BaPdIn [P2₁3]; r2SCAN; small-sphere absorption in water over the 400–700 nm range 25 μm²/μm³; small-sphere absorption in water over the 700–1350 nm range 7.8 μm²/μm³